We ran ωB97M-V//ωB97X-D3(BJ) on the gas-phase dissociative ionization e⁻ + HfCl3(OtBu) → HfCl3 + OtBu⁺ (rearranged) + 2 e⁻ (remark: not checked against measurements) and found that its 0 K thermochemical limit for the reaction is 11.36 eV.

When the Σ17 (410)[001] symmetric tilt grain boundary in rock-salt TiN is calculated with RPBE (remark: not checked against measurements), the GB energy is 1.597 J m-2.

When the Ge–O complex (Ge_Zr–O_i) in monoclinic zirconium(IV) oxide (net charge 0, at the O lattice position having 4 Zr atoms 2.15 to 2.27 Å away) is calculated with r2SCAN, the O Bader charge (one atom, 1.0 Å from the defect center) is -0.70 e, the O Bader charge (one atom, 1.9 Å from the defect center) is -0.69 e, the mean Bader charge per atom for 3 O atoms lying 2.2 Å from the defect center is -1.32 e, the O Bader charge (one atom, 2.4 Å from the defect center) is -1.32 e, the O Bader charge (one atom, 2.5 Å from the defect center) is -1.28 e and the O Bader charge (one atom, 2.8 Å from the defect center) is -1.31 e.

We ran PBE0-D3(BJ) on r2SCAN+rVV10 geometries on one N2 molecule in amorphous hydrogenated silicon with 10 at.% hydrogen content (simulated as H12Si108) (most stable site in a single supercell, center 2.77 Å from the nearest unperturbed host atom, shortest guest–host distance d(N–Si) = 2.77 Å) (remark: not checked against measurements; a learned potential made the glass; for the intact gas, which may also react with the glass) and found that its incorporation energy E_inc (free-gas reference, negative means bound) is 0.36 eV.

When a Si atom (bonded to 3 Si at 2.31 to 2.44 Å; 0.0 Å from the defect's centre; 0.8 Å into the Si from the Si/SiO2 interface at the channel's lower face) at a Si dangling bond (backed by three Si) (charge +1; 0.8 Å into the Si from the Si/SiO2 interface at the channel's lower face) in a stack of Si(001)/nitrided SiO2/HfO2 stack is calculated with HSE06 (remark: one small model of the interface), the ground-state Si partial charge from intrinsic atomic orbitals is 0.23 e.

When PtCl2(CO)2 + SiH3 → PtCl(CO)2 + SiH3Cl (abstraction, gas phase) is calculated with PBE0-D3(BJ)//ωB97X-D3(BJ) (remark: the same calculation in ωB97M-V missed its lab check on transition metals' reaction enthalpies; strong spin-orbit coupling is left out), the enthalpy of reaction at 298 K is -126.7 kJ/mol.

We ran HSE06 on r2SCAN+rVV10 geometries on perovskite-type SrTiO3 in which barium replaces 3 of the strontium atoms in 4 formula units (lowest arrangement found, (001) film clamped to the lattice of LaNiO3, space group P4mm) (remark: not checked against measurements; for one orientation of the dopants) and found that its theoretical E_g is 3.49 eV.

We ran r2SCAN+rVV10 on InMe3 adsorbed on 4H-SiC(0001), with one H on each top Si atom (not dissociated, surface concentration 1.02E14 cm-2) and found that its adsorbate charge state from Bader charge analysis (net charge, electron gain negative) is -0.02 e and its vacuum level shift ΔE_vac due to adsorption is 0.15 eV.

When cubic Laves phase Au2Bi (r2SCAN-relaxed structure) is calculated with LAK + Boltzmann transport with a constant mean free path (remark: the same calculation in r2SCAN missed its lab check), the ordinary Hall coefficient R_0 in the weak-field limit at 295 K (negative for electron-like carriers) is 0.429 ×10⁻¹⁰ m³/C.

We ran ωB97M-V//ωB97X-D3(BJ) on gaseous VO(OH) (name: hydroxooxovanadium) and found that its V 3d character of the orbital vacated on vertical ionization is 94 % and its root-mean-square (RMS) radius of the orbital from which the electron is removed in vertical ionization is 0.9 Å.

When an isolated system of one neutral aluminum atom and one neutral titanium atom (energies in the center-of-mass system, collision at zero impact parameter, lowest state found) is calculated with scalar-relativistic CCSD(T) (remark: not checked against measurements; less sure, as one determinant describes the pair poorly), the closest-approach distance at 30 eV is 1.197 Å.

When the gas-phase reaction Mo(OEt)6 → MoH(OEt)5 + MeCHO is calculated with r2SCAN-D4//PBE0-D3(BJ) (remark: not checked against measurements), the H_TS − H_reactants at 298 K, single step is 185.3 kJ/mol.

We ran PBEsol on wurtzite Al0.75Sc0.25N with Zn on 2.08% of the cation sites and Zr on 2.08% of the cation sites (stress-free, one quasi-random Al34Sc12ZrZnN48 cell) (remark: the same calculation in r2SCAN+rVV10 missed its lab check) and found that its thickness-mode electromechanical coupling coefficient kt² is 17.6 %.

When an isolated pair of neutral V and Te atoms (lowest electronic state found, spin-unrestricted) is calculated with scalar-relativistic r2SCAN, the ⟨S^2⟩ at 0.7 Å separation is 0.78, the ⟨S^2⟩ at 0.8 Å separation is 0.75, the ⟨S^2⟩ at 0.9 Å separation is 0.75, the ⟨S^2⟩ at 1 Å separation is 0.77, the ⟨S^2⟩ at 1.1 Å separation is 8.77 and the ⟨S^2⟩ at 1.2 Å separation is 8.77.

When boron as an impurity at the Σ = 11 (332) symmetrical tilt boundary about [1-10] in b.c.c. molybdenum (interstitial occupancy, solute areal density of 1.07×10¹⁴ cm⁻²) is calculated with r2SCAN, the shortest B-Mo contact is 2.14 Å, the Q_Bader of solute B is -0.91 e and the increase in normal expansion over the pure, solute-free grain boundary is 0.08 Å.

When an O atom (bonded to 2 Ga and 1 Zn; 3.46 Å from the defect) at an O vacancy holding two H (charge +2; as one H on metal and a hydroxyl; the missing O was bonded to 1 Ga and 3 Zn; nearest metals Ga at 1.8 Å, Zn at 2.1 Å, Zn at 2.3 Å, Zn at 2.8 Å and Zn at 3.3 Å) in amorphous indium gallium zinc oxide with an atomic ratio of In:Ga:Zn = 1:3:6 is calculated with LAK on r2SCAN geometries (remark: such values missed their lab check; a learned potential made the glass; the structure isn't a minimum in HSE06), the ¹⁷O quadrupole coupling C_Q (eQV_zz/h) is 5.19 MHz.

When MoO2Cl2 on a-HfO2 with 6.7 F per nm² (not dissociated, surface concentration 0.84E14 cm-2) is calculated with r2SCAN+rVV10 (remark: one small patch, and a learned potential made the glass; the surface is metastable, as it has a lower form; at best metastable, as a reacted form is lower in r2SCAN+rVV10), the closest bonding distance of adsorbate O to surface Hf is 2.28 Å, the closest bonding distance of adsorbate Mo to surface F is 2.18 Å, the largest Δd(Mo-O) on adsorption is 0.040 Å and the largest Δd(Mo-Cl) on adsorption is -0.019 Å.

We ran r2SCAN ΔSCF on r2SCAN+rVV10 geometries on a C atom (bonded to 3 H and Si; one of 3 alike) of intact adsorbed SiMe3(NMe2) on clean AlN(10-10) (adsorbed at an areal density of 1.08/nm²) (remark: not checked against measurements; at best metastable, as a reacted form is lower) and found that its C 1s binding energy shift vs. C bound to 3 H and Si in gas-phase DMATMS is -0.54 eV, its initial-state shift ΔE_init(C 1s) relative to C bonded to 3 H and Si in a free Me3SiNMe2 molecule is 0.74 eV and its C 1s XPS shift, final-state part (ref. C bonded to 3 H and 1 Si in SiMe3(NMe2) gas) is -1.28 eV.

We ran r2SCAN+rVV10 on the reaction [I]* + Hf(NMe2)4 → NMe2* + [I]Hf(NMe2)3* (Hf(NMe2)4 = tetrakis(dimethylamido)hafnium) at a full inhibitor layer of iodoethane (bound by EtI → C2H4* + I* + ½ H2; 2.5 per nm²), less one molecule per cell, on bare Ru(0001) (1.57 nm² cell) (remark: not checked against measurements) and found that its ΔE‡ relative to the separated reactants is -0.58 eV, its activation energy E_a referenced to the adsorbed state is 0.70 eV, its reaction energy to the adsorbed products, relative to the separated reactants is -0.99 eV and its reaction energy from the separated reactants to the separated products is 0.93 eV.

When the gas-phase ligand exchange Rh(acac)(cod) + Si2H6 → RhH(cod) + CH3C(O)CHC(CH3)OSiH2SiH3 (acac: acetylacetonate, cod: 1,5-cyclooctadiene) is calculated with transition-state theory with Eckart tunneling on ωB97M-V//ωB97X-D3(BJ) (remark: not checked against measurements), the base-10 logarithm of the high-pressure-limit probability of reaction per collision at 100 °C is -18.1, the base-10 logarithm of the high-pressure-limit probability of reaction per collision at 200 °C is -14.4, the base-10 logarithm of the high-pressure-limit probability of reaction per collision at 300 °C is -12.8 and the base-10 logarithm of the high-pressure-limit probability of reaction per collision at 400 °C is -11.7.

We ran PBEsol on HSE06 geometries on the As–C complex (As_Si–C_Si) in low quartz (silicon(IV) oxide) (charge 0, spin 1/2, about C1 symmetry, nucleus: O with 1 Si at 1.62 Å and 1 As at 1.73 Å, 1.73 Å from the atom with the most spin, the higher in isotropic coupling's size of 2 such) (remark: this charge is never the stable one) and found that its ¹⁷O hyperfine coupling (A_xx + A_yy + A_zz)/3 is -24.8 MHz, its uniaxial hyperfine constant b of the oxygen-17 nucleus (A∥ = a + 2b) is -8.91 MHz, its ¹⁷O quadrupolar coupling constant C_Q is -7.53 MHz and its Voronoi spin population of the atom is 0.051 electrons.

When wurtzite Al0.75Sc0.25N with 8.33% Y on the cation sublattice (cell and ions relaxed to zero stress, one Al32Sc12Y4N48 SQS cell, single ferroelectric domain) is calculated with PBEsol (remark: not checked against measurements), the elastic stiffness coefficient c11 (Voigt notation) is 278 GPa, the elastic stiffness coefficient c12 (Voigt notation) is 146 GPa, the elastic stiffness coefficient c13 (Voigt notation) is 127 GPa, the elastic stiffness coefficient c33 (Voigt notation) is 201 GPa and the elastic stiffness coefficient c44 (Voigt notation) is 90 GPa.

We ran PBEsol on wurtzite AlN with Zn on 8.33% of the cation sites and Zr on 8.33% of the cation sites (stress-free, one quasi-random Al40Zn4Zr4N48 cell, lowest unconstrained path found for polarization reversal in 48 formula units) (remark: not checked against measurements) and found that its ferroelectric switching barrier is 82.0 meV per formula unit.

We ran r2SCAN + SOC on TaSiAs in P4/nmm, No. 129 (r2SCAN-relaxed structure) and found that its G/A (ballistic) across (001) is 0.189 ×10¹⁵ S/m², its G/A (ballistic) across (100) is 0.187 ×10¹⁵ S/m², its G/A (ballistic) across (110) is 0.190 ×10¹⁵ S/m², its G/A (ballistic) across (101) is 0.198 ×10¹⁵ S/m² and its G/A (ballistic) across (111) is 0.196 ×10¹⁵ S/m².

When one Li atom on free-standing monolayer GaSe with one Se vacancy in the upper face (where it lands from below) is calculated with r2SCAN+rVV10, the QTAIM charge of Li is 0.91 e, the local magnetic moment on the Li atom from Hirshfeld partitioning is 0.00 μ_B, the total magnetization is 1 μ_B and the closest Li–Se distance is 2.53 Å.

When gaseous SbH(SiH3) (name: hydrido(silyl)antimony) is calculated with ωB97M-V//ωB97X-D3(BJ) (remark: not checked against measurements), the EA_ad is 1.72 eV.

We ran r2SCAN ΔSCF on an O interstitial in beta-gallium sesquioxide (charge 0, on the O site with 3 Ga at 1.84 to 1.94 Å, atom: O with 1 O at 1.45 Å and 1 Ga at 1.91 Å, part of the defect) (remark: such values missed their lab check) and found that its O 1s core-level binding energy shift relative to the average over O sites in the perfect crystal is 1.03 eV, its O 1s initial-state CLS vs. site-averaged O in the defect-free host is 0.86 eV and its final-state relaxation contribution to the O 1s BE shift from the perfect-lattice O site average is 0.17 eV.

We ran HSE06 on Br at the O position in α-aluminum(III) oxide (total spin moment of 0 μB in the +1 charge state and 1 μB in the 0 charge state) (remark: one charge is never the lowest (negative U)) and found that its charge-state transition level (0/+) referenced to the VBM is 8.00 eV and its donor ionization energy (0/+) is 0.11 eV.

We ran ωB97X-D3(BJ) on gaseous InH2Br⁺ (doublet, cation of: bromodihydridoindium) and found that its harmonic wave number ν̃ of vibration 1 of 6 in order of increasing energy is 130 1/cm, its harmonic wave number ν̃ of vibration 2 of 6 in order of increasing energy is 256 1/cm, its harmonic wave number ν̃ of vibration 3 of 6 in order of increasing energy is 612 1/cm, its harmonic wave number ν̃ of vibration 4 of 6 in order of increasing energy is 626 1/cm, its harmonic wave number ν̃ of vibration 5 of 6 in order of increasing energy is 2009 1/cm and its harmonic wave number ν̃ of vibration 6 of 6 in order of increasing energy is 2059 1/cm.

When the gas-phase reaction TiCl3(OiPr) → TiCl2(OiPr) + Cl is calculated with PBE0-D3(BJ), the bond-breaking enthalpy at 298 K is 386.8 kJ/mol and the entropy of reaction, ΔS_rxn (T = 298 K, P = 1 bar) is 146 J/(mol K).

We ran HSE06 + one-dimensional multiphonon theory on Cr on In's site in bixbyite In2O3 in Ia-3 (on the In site with 6 O neighbours at a mean 2.19 Å, net spin 2 μB at charge +1 and 3 μB at charge 0, in a metastable form at charge 0) (remark: the host also self-traps holes; such values missed their lab check badly, and real capture can be far faster) and found that its σ_p(T = 300 K) for direct multiphonon capture of a hole at a defect of charge 0 is 4.3e-16 cm², its σ_p(T = 150 K) for direct multiphonon capture of a hole at a defect of charge 0 is 4e-16 cm², its σ_p(T = 450 K) for direct multiphonon capture of a hole at a defect of charge 0 is 5e-16 cm², its direct multiphonon rate coefficient for hole capture at T = 300 K into the defect with initial charge q = 0 is 2.2e-09 cm³/s and its apparent activation energy E_σ for hole capture at charge 0, from the cross-section near 300 K is 0.01 eV.

When the gas-phase dissociation tBuCl⁻ (in loosely held pieces) → CH3CCl(CH2)CH3⁻ (as loosely held pieces) + H (parent molecule: tert-butyl chloride) is calculated with ωB97M-V//ωB97X-D3(BJ) (remark: not checked against measurements), the 0 K dissociation energy is 1.51 eV.